Computed values

* Al₂WO₆ (0001) surface (space group P-31m, #162): r2SCAN ionization energy 9.25 eV
* Na₃HfTaSi₃O₁₂ (space group Cc, #9): HSE06 calculated min. direct gap 5.77 eV, calculated band gap in the presence of spin-orbit coupling 5.66 eV, crystal density 4.38 g/cm3, energy above the convex hull of competing phases 17 meV atom⁻¹
* MgBe₂Se₃ (space group Cc, #9): HSE06 calculated min. direct gap 3.84 eV, calculated band gap in the presence of spin-orbit coupling 3.40 eV, crystal density 3.90 g/cm3, energy above the convex hull of competing phases 52 meV atom⁻¹
* Y4CdGa3 (space group Imm2): r2SCAN cell volume per atom 24.7 Å³ per atom
* Rb3MgH5 (space group I4/mcm): r2SCAN with independent particles and HSE06's gap Abbe value 22.2, polarization anisotropy of the absorption onset 0.00 eV, independent-particle electronic dielectric constant 2.64, maximum theoretical power conversion efficiency (PCE) of a solar absorber layer 500 nm thick 0.0 %, optical absorption coefficient α at 589 nm 0.00 per μm
* Sr(SCN)₂ (space group C2/c, #15): r2SCAN+rVV10 shear modulus G 17 GPa, elastic modulus (E) 43 GPa
* Sc₈HfN₆ (2-1-16) surface (space group R-3, #148): r2SCAN work function Φ 2.55 eV
* AgBSe2 (space group Cc): r2SCAN+rVV10 cell volume per atom 18.7 Å³ per atom
* CsPt2P2 (space group I4/mmm), (103) surface: r2SCAN (remark: perhaps lowered by a distortion) γ_surf 0.19 J/m2
* Li₂NiO₃ (space group C2/m, #12), temperature: 600, carriers: holes, doping: 19: r2SCAN+U hole drift mobility along the second-best axis at T = 600 K from AMSET 1 cm2/V·s, POP share of the total hole scattering rate at 600 K (pure crystal) 99 %, polar optical phonon scattering rate of holes in the pure crystal at 600 K 311.7 per ps, AMSET-calculated mobility at 600 K for a hole concentration of 10¹⁹ cm⁻³ 1 cm2/V·s, p-type conductivity at p = 10¹⁹ cm⁻³ and 600 K (AMSET) 2 S/cm, doping-optimised p-type AMSET power factor along the most favourable axis at 600 K 5.3 μW/(cm K²)
* Rb₂Au₃ (space group Immm, #71): r2SCAN, from the optical spectrum plasma frequency of the conduction electrons 4.07 eV
* BaGa₂SiS₆ (space group P1, #1): HSE06 calculated min. direct gap 3.89 eV; vs experiment: BaGa2SiS6 (trigonal, R3): band gap = 3.75 eV
* hexagonal GdInO₃: r2SCAN E(lowest collinear) − E(noncollinear) 0.0 meV per magnetic atom, energy gain of noncollinear order at fixed geometry 0.0 meV per magnetic atom, energy lowering from the most stable planar or collinear to a non-coplanar spin structure 0.0 meV per magnetic atom, energy lowering from the trial's own spin structure to the most stable one found, whether collinear or non-collinear 0.0 meV per magnetic atom, net magnetisation per magnetic atom with non-collinear spins allowed 2.33 Bohr magnetons, μ₀M (noncollinearity allowed) 0.38 T
* HgZnSeS (11-20) surface (space group R3m, #160): r2SCAN γ_surf 0.17 J/m2
* BaCu₂SnSe₄ (space group Ama2, #40): a fit to the RPA's screening (on r2SCAN's bands) screening parameter μ 1.19 Å⁻¹
* Tb₃Sb₂Te (131) surface (space group C2/c, #15): r2SCAN+rVV10 work function Φ 3.43 eV
* Mg2CdSe3 (space group Cmc21): r2SCAN+rVV10 E_f -1.21 eV per atom
* Sb₃Te₂S (space group P-3m1, #164): vdW-DF-cx magnetic moment 0.00 Bohr magnetons per atom
* Hf₃ZrN₄ (10-13) surface (space group P6₃/mmc, #194): r2SCAN γ_surf 2.12 J/m2
* BiZrO₄ (space group P-1, #2): r2SCANh magnetic moment 0.00 Bohr magnetons per atom
* PrGaTe₂ (101) surface (space group Cmcm, #63): r2SCAN+rVV10 work function Φ 3.47 eV
* Zr₄CN₃ (space group R-3m, #166): r2SCAN rms electron velocity at the Fermi level 8.74 10⁵ m/s, plasma frequency along the a axis 7.26 eV, plasma frequency for light polarized along b 7.26 eV, plasma frequency ωp along c 5.97 eV
* LaSnO (201) surface (space group P4/nmm, #129): r2SCAN+rVV10 work function Φ 3.12 eV
* Nb₄Ru (510) surface (space group C2/m, #12): r2SCAN γ_surf 2.46 J/m2